Simulation summary

## MgCdTe₂ (space group No. 8), Te_{Cd}, Wyck. 2a, frac. coords. 0.75 0 0.25
r²SCAN+rVV10 with HSE06 band edges results
(-/2-) defect level above the top of the valence band: 1.64 eV
(-/2-) defect level below the bottom of the conduction band: 0.75 eV

## AlN (space group P42/mnm), S on N's site
hybrid DFT (HSE06) results
remark: further charges may be stable
(+/-) defect level above the top of the valence band: 5.10 eV
(+/-) defect level below the bottom of the conduction band: 0.10 eV

## wurtzite BeSe, Mn_{Be}
r²SCAN with HSE06 band edges results
remark: further charges may be stable
(0/-) defect level above the top of the valence band: 3.73 eV
(0/-) defect level below the bottom of the conduction band: 0.39 eV

## α-Al₂O₃ (space group No. 167), F_{O}–Ge_{Al} complex
hybrid DFT (HSE06) results
remark: some electrons of F_O–Ge_Al(-3) may be the host's own; some electrons of F_O–Ge_Al(-4) may be the host's own
(3-/4-) defect level above the top of the valence band: 7.42 eV
(3-/4-) defect level below the bottom of the conduction band: 0.69 eV

## NdCuS2 (space group P21/c), Mg on Cu's site
r²SCAN with HSE06 band edges results
remark: 4f levels left out
(+/0) defect level above the top of the valence band: 2.05 eV
(+/0) defect level below the bottom of the conduction band: 0.02 eV

## C10H8Cl4O6Pb (space group C2/c), N on O's site, site 8f at 0.12 0.09 0.71
hybrid DFT (HSE06) results
(+/0) defect level above the top of the valence band: 0.64 eV
(+/0) defect level below the bottom of the conduction band: 4.03 eV
(0/-) defect level above the top of the valence band: 1.89 eV
(0/-) defect level below the bottom of the conduction band: 2.79 eV

## monoclinic ZrO₂, C_{O}–F_{O} complex
DFT (r2SCAN) results
(5+/-) defect level above the top of the valence band: 1.99 eV

## La₂O₂Se (space group No. 164), vanadium dopant on a La site
hybrid DFT (HSE06) results
(2+/+) defect level above the top of the valence band: 0.75 eV
(2+/+) defect level below the bottom of the conduction band: 2.63 eV
(+/0) defect level above the top of the valence band: 1.39 eV
(+/0) defect level below the bottom of the conduction band: 2.00 eV
(0/-) defect level above the top of the valence band: 2.12 eV
(0/-) defect level below the bottom of the conduction band: 1.26 eV

## zinc-blende BeS (space group F-43m), P on S's site
r²SCAN with HSE06 band edges results
(0/-) defect level above the top of the valence band: 1.71 eV
(0/-) defect level below the bottom of the conduction band: 2.38 eV

## HTeO₃ (space group No. 33), V_{H}, Wyck. 4a, frac. coords. 0.25 0.39 0.2
hybrid DFT (HSE06) results
remark: From another starting structure this defect rearranged the whole cell, so a lower form exists, its energies are upper limits, and its levels may be wrong
(+/0) defect level above the top of the valence band: 0.70 eV
(+/0) defect level below the bottom of the conduction band: 3.27 eV
(0/-) defect level above the top of the valence band: 0.80 eV
(0/-) defect level below the bottom of the conduction band: 3.16 eV

## SrO2 (space group Pnma), N on O's site, site 4c at 0.37 0.25 0.57
hybrid DFT (HSE06) results
(+/0) defect level above the top of the valence band: 0.65 eV
(+/0) defect level below the bottom of the conduction band: 3.60 eV
(0/-) defect level above the top of the valence band: 3.31 eV
(0/-) defect level below the bottom of the conduction band: 0.95 eV

## SrCuScS₃ (space group No. 63), Zr_{Sc}
r²SCAN with HSE06 band edges results
remark: further charges may be stable
(+/0) defect level above the top of the valence band: 1.56 eV
(+/0) defect level below the bottom of the conduction band: 0.33 eV

## diamond-cubic Ge (space group No. 227), As_{Ge}–Sb_{Ge} complex
hybrid DFT (HSE06) results
(2+/0) defect level above the top of the valence band: 0.46 eV
(2+/0) defect level below the bottom of the conduction band: 0.29 eV

## Sr2CoTaO6 (space group Fm-3m), O vacancy
DD-RSH-CAM results
remark: further charges may be stable
(2+/+) defect level above the top of the valence band: 1.90 eV
(2+/+) defect level below the bottom of the conduction band: 3.78 eV
(+/0) defect level above the top of the valence band: 4.85 eV
(+/0) defect level below the bottom of the conduction band: 0.83 eV

## HgCdSeS (space group R3m), In on Cd's site
DD-RSH-CAM results
(+/0) defect level above the top of the valence band: 0.91 eV
(+/0) defect level below the bottom of the conduction band: 0.00 eV

## CaSeO₄ (space group No. 88), S_{O}
r²SCAN with HSE06 band edges results
(+/0) defect level above the top of the valence band: 2.13 eV
(+/0) defect level below the bottom of the conduction band: 3.65 eV